Calculated properties

an additional Ar atom in a-Ti35Al15N50 (in one cell, at the most stable site, with nearby atoms Ti 2.57, Ti 2.58, Ti 2.58, N 2.69, Al 2.71, N 2.72, N 2.83, N 2.83, N 2.85, Ti 3.01, Ti 3.06, Ti 3.16 Å away) was studied in r2SCAN (remark: a most stable site has a host atom moved to another place, and a lower one may have been missed; a learned potential made the glass), where its AIM charge of Ar equals -0.14 e, its approximate partial volume of Ar equals 19.2 Å^3, its ΔM_tot upon adding one Ar atom equals 0.02 μB and its max. host atom displacement (N moves most) equals 2.36 Å. Within r2SCAN, an interstitial Ar atom in Ru2Al3 in I4/mmm (argon in its most stable position, adjacent to 2 Al and 4 Ru, with off-site displacement of host Al) is found to have a partial charge on argon from Bader analysis of -0.48 e and a volume of the Ar atom's Bader basin of 13.2 Å^3.